Al2Ru3Ir5Ta6 (I4mm) / rSCAN (remark: doubtful: it includes the strain energy of another functional's geometry) / enthalpy of mixing ΔH_mix from the P4/mmm end members Ta3Ru4Al and Ta3Ir4Al 35.54 meV atom⁻¹